Calculated properties

[rev-vdW-DF2] Na8Pd4TeS7 (Cm): volumetric mass density = 3.73 g cm⁻³, E_hull (compound itself excluded from the hull) = 30 meV atom⁻¹
[r2SCAN] orthorhombic Be2B2O5 (No. 33): volumetric mass density = 3.10 g cm⁻³, E_hull (compound itself excluded from the hull) = 15 meV atom⁻¹, crystal binding energy relative to isolated atoms = 6.55 eV/atom
[r2SCAN] WRe2N (P-6m2): volumetric mass density = 18.93 g cm⁻³, crystal binding energy relative to isolated atoms = 7.14 eV/atom, density of states at the Fermi level = 0.38 per eV per atom
[r2SCAN] trigonal Zn6Mn5Ge3N14 (No. 143): volumetric mass density = 5.66 g cm⁻³, E_hull (compound itself excluded from the hull) = 90 meV atom⁻¹, crystal binding energy relative to isolated atoms = 3.97 eV/atom, density of states at the Fermi level = 0.26 per eV per atom
[r2SCAN+rVV10] rhombohedral Cu2Bi4Te (No. 166): volumetric mass density = 8.73 g cm⁻³, E_hull (compound itself excluded from the hull) = 135 meV atom⁻¹, crystal binding energy relative to isolated atoms = 2.93 eV/atom, density of states at the Fermi level = 0.084 per eV per atom
[r2SCAN] ReFe3Si4 (Im-3m): volumetric mass density = 8.75 g cm⁻³, E_hull (compound itself excluded from the hull) = 161 meV atom⁻¹, crystal binding energy relative to isolated atoms = 5.18 eV/atom, density of states at the Fermi level = 0.39 per eV per atom
[r2SCAN+rVV10] rhombohedral KPrS2 (No. 166): volumetric mass density = 3.63 g cm⁻³, E_hull (compound itself excluded from the hull) = -155 meV atom⁻¹
[r2SCAN+rVV10] monoclinic Mg3Pd(OH)6Cl2 (No. 12): volumetric mass density = 2.92 g cm⁻³, E_hull (compound itself excluded from the hull) = 33 meV atom⁻¹, crystal binding energy relative to isolated atoms = 4.11 eV/atom
[r2SCAN] cubic ZnBe3Te4 (No. 215): volumetric mass density = 5.19 g cm⁻³, E_hull (compound itself excluded from the hull) = 17 meV atom⁻¹, crystal binding energy relative to isolated atoms = 3.22 eV/atom
[r2SCAN] tetragonal CaPbS2 (No. 141): volumetric mass density = 5.17 g cm⁻³, E_hull (compound itself excluded from the hull) = 18 meV atom⁻¹, crystal binding energy relative to isolated atoms = 4.25 eV/atom
[r2SCAN+D4] (BF3)(SOF2)(CF4)2 (P1): volumetric mass density = 2.14 g cm⁻³, E_hull (compound itself excluded from the hull) = 13 meV atom⁻¹
[r2SCAN] cubic Zr6In2N (No. 225): volumetric mass density = 7.19 g cm⁻³, E_hull (compound itself excluded from the hull) = 79 meV atom⁻¹, crystal binding energy relative to isolated atoms = 5.49 eV/atom, density of states at the Fermi level = 0.92 per eV per atom
[r2SCAN] ScPtBe (Cmcm): volumetric mass density = 8.94 g cm⁻³, E_hull (compound itself excluded from the hull) = 37 meV atom⁻¹, crystal binding energy relative to isolated atoms = 5.43 eV/atom, density of states at the Fermi level = 0.52 per eV per atom
[r2SCAN] orthorhombic Zn4Sn3O10 (No. 31): volumetric mass density = 6.37 g cm⁻³, E_hull (compound itself excluded from the hull) = 18 meV atom⁻¹, crystal binding energy relative to isolated atoms = 4.33 eV/atom
[r2SCAN] hexagonal Li4Pd3Pt (No. 187): volumetric mass density = 8.24 g cm⁻³, E_hull (compound itself excluded from the hull) = 4 meV atom⁻¹, crystal binding energy relative to isolated atoms = 3.50 eV/atom, density of states at the Fermi level = 0.29 per eV per atom
[r2SCAN] monoclinic MnFe3Ga (No. 11): volumetric mass density = 7.69 g cm⁻³, E_hull (compound itself excluded from the hull) = 82 meV atom⁻¹, crystal binding energy relative to isolated atoms = 4.05 eV/atom, density of states at the Fermi level = 0.53 per eV per atom